Formula, System, Theory, Remark, Piezoelectric modulus d31 [pm/V], Piezoelectric modulus d32 [pm/V], Piezoelectric modulus d15 [pm/V], Piezoelectric modulus d24 [pm/V]
polar orthorhombic (Pca21) ZrO2 with La on 12.5% of the cation sites and compensating vacancies on 3.12% of the O sites, "stress-free, one quasi-random Zr28La4O62 cell, single domain, axis 1 the long one and 3 along the polarization as counted from fluorite", r2SCAN, not checked against measurements; the polar phase is strongly distorted, -1.1, -1.6, 0.8, 10.8
"ZrO2 in the polar orthorhombic Pca2_1 structure with La replacing 6.25% and Gd replacing 6.25% of the cations, charge-balanced by vacancies on 3.12% of the O sites", "cell and ions relaxed to zero stress, single Zr28La2Gd2O62 SQS cell, single-domain state, 1 along the long axis, 3 along P measured from the fluorite phase", r2SCAN+rVV10, "not checked against measurements; the polar phase is strongly distorted; uncertain, as one strain is very soft", 16.3, -9.0, 11.8, 29.7
"HfO2 in the polar orthorhombic Pca2_1 structure with Al replacing 6.25% and Sc replacing 6.25% of the cations, charge-balanced by vacancies on 3.12% of the O sites", "cell and ions relaxed to zero stress, single Hf28Al2Sc2O62 SQS cell, single-domain state, 1 along the long axis, 3 along P measured from the fluorite phase", r2SCAN+rVV10, "not checked against measurements; uncertain, as one strain is very soft", 10.2, -10.8, -2.8, 44.0
"Pca2_1 ZrO2:Mo with 12.5% Mo and 6.25% charge-compensating vacancies, both on the cation sublattice", "cell and ions relaxed to zero stress, single Zr26Mo4O64 SQS cell, single-domain state, 1 along the long axis, 3 along P measured from the fluorite phase", r2SCAN+rVV10, "not checked against measurements; uncertain, as one strain is very soft", -7.7, -5.0, -8.0, 14.1